BLYP+D3(BJ) predicts that the Bi_Se defect in K2Se (space group I4/mmm) (biaxial ε_∥ = +1.5% on (001), doping level 1/8) has a net spin magnetic moment per cell of 1 μB and a largest local spin magnetic moment μ_spin of 0.672 μB. PBE gives a (11-20) film of Al4C2Si (about 7 Å thick (on the ordered crystal's own axes), with Ge for the outermost Si) a CBM depth below vacuum of 3.90 eV. PBEsol predicts that the (001) face of C49 TiSi2 (7.1 Å thick) has a surface formation energy of 1.86 J m⁻². rev-vdW-DF2 gives a sheet of PbBrI (space group R3m) (1 monolayer) a mean nearest-neighbor separation of 3.127 angstrom, a thickness between the outermost atoms of 3.613 angstrom and a lattice parameter a of 4.479 angstrom. PBE gives the (10-10) surface of Al6C3SeS2 (space group P31m) (5.2 Å film) (remark: doubtful: it includes the strain energy of another functional's geometry) a surface formation energy of 1.29 J m⁻². RPBE gives Y2TaNbO8 (space group C2) a computed largest E_g near the Fermi energy of 3.680 eV and a computed HOMO-LUMO gap of 3.680 eV. PBE predicts that a neutral Te vacancy in a sheet of MoTe2 (36-atom cell) has a thickness between the outermost atoms of 3.809 angstrom, a mean outward NN displacement Δr around the defect of -0.060 angstrom and a largest displacement magnitude among host-lattice atoms of 0.164 angstrom. HSE06@PBE predicts that the (11-20) face of InAl2P2As (space group P3m1) (6.0 Å thick) has a computed lowest direct band-gap energy E_dir of 1.152 eV. PBEsol predicts that the (0001) surface of Mo3InSe3 (space group P63/m) (11.2 Å film) has a work function Φ of 4.53 eV. PBE+D3(BJ) gives a sheet of CdCl2 (space group P-4m2) (1 layer) a CBM depth below vacuum of 4.27 eV. r2SCANh gives the neutral V_Al defect in AlSb (space group P3m1) (36-atom simulation cell, +2.25% equibiaxial strain parallel to (0001)) a computed largest E_g near the Fermi energy of 0.670 eV, a computed HOMO-LUMO gap of 0.382 eV, a net spin magnetic moment per cell of 3 μB and a largest local spin magnetic moment μ_spin of 0.246 μB. As measured, undoped AlSb (phase not stated) has a band gap of 1.6 eV (indirect, conduction minimum at X). SevenNet-0 (machine-learned potential) predicts that RhCo2 (space group P-3m1) has a C44 of 52.88 GPa, an isotropic Poisson ratio (VRH) of 0.356, a longitudinal wave speed c_L in a polycrystal of 5.473 km/s, a speed of sound (shear waves, polycrystal) of 2.587 km/s and an elastic-constant Debye temperature T_D of 378.8 K. rigid-ion Morse (force field) gives Mg2TiGeO6 (space group R3) a cell volume per atom of 10.2 Å³ per atom. r²SCAN gives the (010) surface of Al4PAs3 (space group Cm) (4.0 Å film) a computed band gap of 2.40 eV. SevenNet-0 (machine-learned potential) predicts that the B_C defect (site 3 of 3) in Sn5SiC6 (space group P31m) (1/18 substitution) has an energy of substitution of 0.12 eV. PBEsol predicts that Ti2MoAl (space group Fm-3m) has an E_form of -0.32 eV per atom. PBE predicts that the Zr_Hf defect in HfNbC2 (space group Pmmm) (biaxially strained by +0.8% in the (100) plane ({110} in cubic notation), substituted fraction 1/8) has an electronic density of states near the Fermi level (within about 0.4 eV) of 0.288 states/eV per atom. LDA gives the Si_Ge defect (4-fold site) in LaIrGe3 (space group I4mm) (16.7% Si doping) an electronic density of states near the Fermi level (within about 0.4 eV) of 0.320 states/eV per atom. r²SCAN predicts that calcite-type ZnCO3 has a one-third of the trace of the high-frequency dielectric tensor of 3.237, a zero-frequency electronic refractive index (directional average) of 1.799 and an optical anisotropy Δn (n_e − n_o) of -0.226. In the lab, it shows a refractive index of 1.7 and a size of the birefringence of 0.23 (smithsonite, at 589 nm). LDA predicts that Mn3IrN (space group R-3m) (remark: not the ground state) has a magnetic moment of 1.22 μ_B/atom. LDA gives a sheet of Zn2AsBr (remark: doubtful) a valence band maximum below the vacuum level of 4.38 eV. PBE predicts that the neutral V_Al defect in ZnAl (space group R-3m) (50-atom supercell, Zn-rich conditions) has a ΔE_f of 0.63 eV. rev-vdW-DF2 gives the neutral W_Se defect (site 1 of 3) in W2SSe3 (space group P3m1) (24 atoms per supercell) (remark: doubtful: the moment doesn't fit the electron count, so bands are partly filled on this k-mesh) a net spin magnetic moment per cell of 1.616 μB and a largest local spin magnetic moment μ_spin of 0.880 μB. HSE06 predicts that the (010) face of Sr3Fe2O5 (space group Immm) (3.8 Å thick) has a largest local spin magnetic moment μ_spin of 3.186 μB.